DFT results

We ran PET-OMat-S+D3(BJ) (machine-learned potential) on a neutral H interstitial in InAlO3 [R3] (40-atom cell, from the pure elements) and found that its formation energy is 0.38 eV. We ran r2SCAN+rVV10 on a (110) slab of TiNb2Cu [P4mm] (thickness t = 9.2 Å) and found that its density of states within about 0.2 eV of the Fermi level is 1.003 states/eV per atom.